| Formula | Space group | Case | Method | Remark | Result |
|---|---|---|---|---|---|
| 4H-SiC | P63mc | Si on C's site next to vanadium (V, which isn't a vacancy) on Si's site, 4H polytype, charge +3, on the C site with 4 Si at 1.88 to 1.90 Å | r²SCAN | such values missed their lab check | C 1s core-electron binding energy shift ΔCEBE referenced to defect-free bulk (initial-state model, mean of 2 atoms at a distance of 2.5 Å from the defect centre) 2.21 eV; C 1s core-electron binding energy shift ΔCEBE referenced to defect-free bulk (initial-state model, mean of 2 atoms at a distance of 2.6 Å from the defect centre) 1.98 eV; initial-state C 1s BE shift vs. pristine bulk (one atom, 3.5 Å from defect center) 1.63 eV; C 1s core-electron binding energy shift ΔCEBE referenced to defect-free bulk (initial-state model, mean of 2 atoms at a distance of 3.7 Å from the defect centre) 1.31 eV; initial-state C 1s BE shift vs. pristine bulk (one atom, 3.8 Å from defect center) 1.29 eV |
| amorphous indium-zinc oxide (2:1 In:Zn) | - | O atom (bonded to 1 In and 3 Zn; 2.64 Å from the defect) at two interstitial H from a split H2 (charge 0; as one H on metal and a hydroxyl; the metals nearest to either H are Zn at 1.7 Å, In at 2.1 Å, In at 2.6 Å, In at 2.8 Å and In at 2.9 Å) | r²SCAN | such values missed their lab check; a learned potential made the glass | ¹⁷O C_Q -1.44 MHz; quadrupolar asymmetry parameter ηQ 0.53 |
| ferroelectric orthorhombic HfO2 | - | complex formed by an O vacancy defect and Ti at the Hf position, charge -2, spin 1, on the O site with 4 Hf at a mean 2.18 Å, about C1 symmetry, nucleus: O with 3 Hf at 2.03 to 2.13 Å, 3.18 Å from the atom with the most spin | PBEsol on HSE06 geometries | the electron may be partly the host's own | ¹⁷O hyperfine coupling (Axx + Ayy + Azz)/3 -3.69 MHz; uniaxial hyperfine constant b of the oxygen-17 nucleus (A∥ = a + 2b) -0.96 MHz; eQV_zz/h at the ¹⁷O nucleus 1.31 MHz; spin density integrated over the atom's Voronoi cell 0.024 electrons |
| A-La2O3 | - | complex formed by a La vacancy defect and Si at the La position, charge -2, C1 but nearly Cs symmetry, local vibrational mode: the 2nd highest of 5, mainly a stretch of O-Si | HSE06 at r2SCAN's lattice | its lab check passed, but had no case like this | harmonic frequency ω 838 cm-1 |
| amorphous In-Ga-Zn oxide (In:Ga:Zn = 2:3:1) | - | O atom (bonded to 2 In and 1 Ga; 3.72 Å from the defect) at an O vacancy (charge +2; the missing O was bonded to 4 In; nearest metals In at 2.2 Å, In at 2.4 Å, In at 2.6 Å, Ga at 2.7 Å and In at 2.8 Å) | HSE06 on r2SCAN geometries | such values missed their lab check; a learned potential made the glass | ¹⁷O C_Q 5.97 MHz |
| SiH3Cl* → SiH2Cl* + H* step on Si-terminated Mo3Si(110) at a N(CH3)2 precoverage of 3.7 nm⁻² | - | 1.35 nm² of surface per periodic cell | RPBE//rev-vdW-DF2 | an adsorbed state may be short-lived; the layer rearranges into a higher form than its reference, and a lower one may exist; the search may have missed a lower arrangement of the layer | intrinsic activation energy of the surface step, from the adsorbed reactant 0.47 eV |
| amorphous indium-zinc oxide (1:5 In:Zn) | - | Zn atom (bonded to 3 O; to 4 O without the defect; 2.35 Å from the defect) at an O vacancy with one H 2.3 Å away (charge -1; as H on metal; the missing O was bonded to 1 In and 4 Zn; the metals nearest to the vacant site are Zn at 1.5 Å, Zn at 1.7 Å, Zn at 2.0 Å, Zn at 2.4 Å and In at 2.4 Å) | LAK on r2SCAN geometries | such values missed their lab check; a learned potential made the glass; it may ionize in a larger cell; metals trap two of the electrons, and in HSE06 such forms are almost never as stable as charge +1 | C_Q (e²qQ/h) of ⁶⁷Zn 32.3 MHz |
| a-SiO2 between two TiN(001) contacts (1.7 extra O/nm²) | - | O atom (bonded to 1 Si at 1.61 Å and 1 Ti at 1.96 Å with an angle of 130°; 2.4 Å from the defect's centre; 2.0 Å into the amorphous SiO2 from the electrode's outer plane) at an O vacancy (2.0 Å into the amorphous SiO2 from the electrode's outer plane) in a stack | r2SCAN ΔSCF | atoms' shifts narrowly missed their lab check; one small model of the interface | O 1s core-level shift (CLS) referenced to the same atom in the defect-free cell -0.15 eV |
| bulk diffusion of Sb in fcc Ir | - | - | RPBE | the same calculation in r2SCAN missed its lab check | ΔE_sub of Sb relative to the most stable Sb state there 0.00 eV; energy of the Sb_Ir–V_Ir pair relative to the most stable Sb state there 0.98 eV |
| non-crystalline In–Ga–Zn oxide with [In]:[Ga]:[Zn] = 1:3:6 | - | O atom (bonded to 1 Ga and 2 Zn; 3.31 Å from the defect) at an O vacancy (charge +2; the missing O was bonded to 1 Ga and 3 Zn; nearest metals Zn at 2.0 Å, Zn at 2.0 Å, Ga at 2.2 Å, Zn at 2.8 Å and Ga at 3.0 Å) | LAK on r2SCAN geometries | such values missed their lab check; a learned potential made the glass; includes a lasting rearrangement of the glass; the sign means little, as η is near 1 | ¹⁷O C_Q -4.28 MHz |
| the gas-phase dissociative electron attachment e⁻ + Cu(hfac)2 → Cu(hfac)⁻ + hfac | - | hfac: hexafluoroacetylacetonato | PBE0-D3(BJ)//ωB97X-D3(BJ) | not checked against measurements | thermochemical onset at 0 K 1.77 eV |
| diamond cubic Si | - | complex formed by a substitutional S atom and a substitutional In atom, M_tot = 0 μ_B at q = +1, M_tot = 1 μ_B at q = 0 | HSE06 | such values missed their lab check | PL band width W(0 K) for electron capture by the +1 state 0.06 eV; photoluminescence linewidth at 0 K for recombination of a valence-band hole with the defect in charge state 0 0.07 eV |
| amorphous indium-gallium oxide (3:1 In:Ga) | - | O atom (bonded to 3 In and 1 Ga at 2.10 to 2.28 Å), defect-free, melt-quenched sample 5 | r2SCAN with semicore states | such values missed their lab check; a learned potential made the glass; the sign means little, as η is near 1 | ¹⁷O C_Q -3.22 MHz |
| the reaction CH3N(CH2)CH2* → CH3NCH2* + CH2* on Al/Cu-terminated θ-CuAl2(101) | - | - | RPBE//rev-vdW-DF2 | - | intrinsic activation energy of the surface step, from the adsorbed reactant 1.23 eV |
| monoclinic HfO2(010) sandwiched between Pt(111) electrodes | - | Pt atom (bonded to 1 N at 2.04 Å and 7 Pt at 2.66 to 2.96 Å; bonded to the added N; in the electrode's outer plane) at interstitial N (1.2 Å outside the electrode's outer plane) in a stack | PBEsol ΔSCF on r2SCAN geometries | atoms' shifts narrowly missed their lab check; one small model of the interface | Pt 4f core-level shift (CLS) referenced to the same atom in the defect-free cell 0.56 eV; Pt 4f core-level shift in the initial-state approximation, with respect to the same atom in the absence of the defect 0.67 eV; final-state component of the Pt 4f CLS vs. the same atom in the defect-free cell -0.11 eV |
| aqueous TaO(OH)2-OTaO(OH)2 + F⁻ reaction (Ta–O cleavage, Ta2O5 cluster model) | - | 1 further explicit water, 1 mol/L etchant, metal-first pathway (the new group binds the metal first) | ωB97M-V/SMD//B3LYP-D4 | this method missed its lab check; the metal has fewer neighbors than in many solids, so may react far more easily than its film; the metal may hold too few waters; with so few waters the barrier may be far off; ωB97M-V's barriers on metals are below measured ones; forms with a further bridge, which can be much lower, were left out | Gibbs free energy barrier at 25 °C (largest rise from the reactants or any preceding minimum) 46.9 kJ mol⁻¹; log10 of the Eyring rate constant per bond (s⁻¹) at 25 °C and 1 M etchant 4.6 |
| hydroxylated monoclinic ZrO2(-111), with 4.5 bridging OH per nm² | - | C atom (bonded to 3 H and C; one of 2 alike) of intact adsorbed ZnEt2, coverage 0.75 per nm² | PBEsol ΔSCF on r2SCAN+rVV10 geometries | its lab check passed, but had no case like this; a bond of the surface opens | BE(C 1s) relative to E_vac of the surface prior to adsorption (single-line experimental calibration) 288.98 eV |
| rocksalt MgO | - | complex formed by Na at the Mg position and Li at the Mg position, charge -1, spin 1/2, about Cs symmetry, nucleus: O with 6 Mg at 2.11 to 2.17 Å, 2.7 Å from the atom with the most spin | r2SCAN on HSE06 geometries | HSE06, which gave the structure, may spread the hole too far | eQV_zz/h at the ¹⁷O nucleus -2.43 MHz; spin density integrated over the atom's Voronoi cell 0.136 electrons |
| amorphous gallium-zinc oxide (2:1 Ga:Zn) | - | Ga atom (bonded to 5 O; 3.90 Å from the defect) at interstitial H (charge -1; as H on metal; nearest metals Ga at 1.6 Å, Zn at 1.8 Å, Zn at 3.0 Å, Ga at 3.4 Å and Ga at 3.4 Å) | r²SCAN | such values missed their lab check; a learned potential made the glass; usually not the lowest form at this charge | ⁷¹Ga quadrupole coupling C_Q (eQV_zz/h) 23.6 MHz; quadrupolar asymmetry parameter ηQ 0.08 |
| amorphous gallium-zinc oxide (1:1 Ga:Zn) | - | Ga atom (neighbours O at 1.78, 1.82 and 1.85 Å; H at 1.66 Å; nearest metal Zn at 2.75 Å; 1.66 Å from the defect) at an O vacancy holding one H (charge +1; as H on metal; the missing O was bonded to 2 Ga and 1 Zn; nearest metals Ga at 1.8 Å, Ga at 1.9 Å, Zn at 2.6 Å, Zn at 2.9 Å and Ga at 3.3 Å) | r²SCAN | such values missed their lab check; a learned potential made the glass; the sign means little, as η is near 1 | ⁷¹Ga quadrupole coupling C_Q (eQV_zz/h) 15.5 MHz; quadrupolar asymmetry parameter ηQ 0.94 |
| reaction Al(CH3)2Cl* → Al(CH3)2* + Cl* on Al/Rh-terminated RhAl(110) precovered with 5.9 Cl per nm² | - | 1.01 nm² of surface per periodic cell | harmonic transition-state theory on r2SCAN+rVV10//rev-vdW-DF2 | the same calculation in rev-vdW-DF2 missed its lab check on clean surfaces' barriers; only an estimate, as no saddle converged; may be too fast, as any rise to the separated fragments isn't counted | base-10 logarithm of the reaction probability per incident gas molecule at 300 °C, if not blocked by the layer -3.1 |
| amorphous-phase Y2Si2O7 | - | one triplet O2 molecule, transition state with a closest contact of 2.29 Å between two O atoms, at the bottleneck of one cell, centered 1.76 Å from the nearest atom of the glass before insertion | r2SCAN+rVV10 | a learned potential made the glass; the search can miss sites where the gas takes an electron or reacts; what the saddle joins is unconfirmed; the top is approximate, as no saddle converged | net charge of the molecule from Bader analysis -0.12 e; spin population on the molecule normalised to that of the free molecule 0.93; molecular bond length 1.228 Å; Δr_max of the host atoms 0.60 Å; ΔE_strain of the amorphous host 1.04 eV |
| α-cristobalite SiO2(101) with 4.9 NH2 per nm² | - | etch step (*O)Si(OH)3 + H2O(g) → *OH + Si(OH)4(g) (H2O breaking the last Si-O back bond; once the site has reacted with 2 H2O), 1.63 nm² cell | transition-state theory on r2SCAN+rVV10 | this method missed its lab check on barriers; a lower path may exist; the surface is metastable, as it has a lower form | log10 of the reaction rate per free site in s⁻¹ from the gas phase at 1 Torr and 25 °C -16.3; log10 of the reaction rate per free site in s⁻¹ from the gas phase at 1 Torr and 250 °C -8.9; log10 of the reaction rate per free site in s⁻¹ from the gas phase at 1 Torr and 600 °C -4.9; decadic logarithm of the barrier-crossing rate constant in s⁻¹ from the adsorbed state at 25 °C -16.0; decadic logarithm of the barrier-crossing rate constant in s⁻¹ from the adsorbed state at 250 °C -3.8; decadic logarithm of the barrier-crossing rate constant in s⁻¹ from the adsorbed state at 600 °C 2.6 |
| SiH3(NMe2) adsorbed on β-Si3N4(10-10) with 4.5 NH2 and 4.5 NH per nm² | - | not dissociated, surface concentration 0.76E14 cm-2 | r2SCAN+rVV10 | - | closest-contact distance between adsorbate Si and surface N atoms not bonded to each other 3.20 Å; largest change in Si–N bond distance upon adsorption 0.024 Å; largest change in Si–H bond distance upon adsorption -0.017 Å |
| amorphous InGaZnO4 | - | Ga atom (neighbours O at 1.88, 1.88, 1.92 and 2.03 Å; H at 1.69 Å; nearest metal Ga at 3.01 Å; 1.69 Å from the defect) at an O vacancy holding one H (charge -1; as H on metal; the missing O was bonded to 1 In, 1 Ga and 1 Zn; nearest metals Ga at 1.7 Å, Zn at 1.7 Å, In at 2.4 Å, Ga at 2.6 Å and In at 2.9 Å) | r²SCAN | not checked against measurements; a learned potential made the glass; it may ionize in a larger cell; metals trap two of the electrons, and in HSE06 such forms are almost never as stable as charge +1; without the cell's charged background, about 0.2 eV higher per unit of positive charge; with the core hole its sign may differ | Ga 1s binding energy shift in the initial-state approximation, relative to the Ga mean in the pristine film -0.15 eV; Ga 1s binding energy shift in the initial-state approximation, relative to the same atom without the defect -0.23 eV |
| fragmentation of surface-bound AlH(CH3)2 into surface-bound AlH(CH3) and CH3 on IrAl(110) with Al/Ir termination and a pre-existing Ir adlayer of 15.6 atoms nm⁻² | - | 1.02 nm² of surface per periodic cell | RPBE//rev-vdW-DF2 | the clean surface was searched harder than the layer; the clean surface's value is doubtful; further bonds break past the saddle | change in transition-state energy from the clean surface, with both energies relative to the gas -0.33 eV |
| aqueous SiF3-OSi(OH)3 + F⁻ reaction (Si–O cleavage, SiO2 cluster model) | - | associative pathway, 2 additional explicit waters, etchant concentration 1 mol/L | ωB97M-V/SMD//B3LYP-D4 | this method missed its lab check; no saddle was found, so a constrained structure stands in for it | G(TS1) − G(separated reactants) for Si–F formation at 25 °C 3.2 kJ mol⁻¹ |
| zero-bias junction of FE ZrO2(001) (Pca2_1) with Ti-terminated TiB2(0001) on both sides | - | monodomain ferroelectric 8 cation layers thick, AlB2-phase TiB2 strained to be commensurate with it, sharp interfaces, zero of polarization at cubic fluorite | PBEsol on r2SCAN+rVV10 geometries | not checked against measurements; the film became distorted at an interface | out-of-plane electric field E_film (negative if opposed to the polarization P) -1.8 MV/cm |
| ZnTe | F-43m, #216 | tensile loading in the [100] direction, uniaxial stress state | PBEsol | the same calculation in r2SCAN missed its lab check; in r2SCAN an instability sets in before the peak | ideal tensile strength (ITS, first local maximum in true stress) 15.5 GPa |
| reaction Co(CH3N(CH2)CH2CH2N(CH3)CH3)* → Co* + CH3N(CH2)CH2CH2N(CH3)CH3* on Al/Co-terminated CoAl(110) precovered with 4.4 AlCl per nm² | - | 0.91 nm² of surface per periodic cell | RPBE//rev-vdW-DF2 | this method puts whole depositions too far uphill | reaction energy with each species adsorbed separately 0.06 eV |
| aqueous oxidation of the SiH(OH)-Si back bond at an edge site of an H-capped Si10 cluster modelling silicon (100), by peracetic acid with HF | - | nonconcerted oxidation, 3 additional explicit H₂O, 1 M preformed etchant complex | ωB97M-V/C-PCM//B3LYP-D4 | this method missed its lab check; the change with temperature is unreliable | common logarithm of the transition-state theory (TST) rate per bond per second with 1 molar pre-associated etchant at 80 °C -1.5 |
| oxygen-vacancy–nitrogen complex near the interface of a-SiO2-capped β-Ga2O3(-201) | - | 1.0 Å into β-Ga2O3 from interface 1 | HISS | one site in one model; includes a wider rearrangement of the stack; not checked against measurements | N binding energy at fixed charge state q = +2 (free-atom reference, positive = bound) 1.60 eV; N binding energy at fixed charge state q = +1 (free-atom reference, positive = bound) 3.90 eV |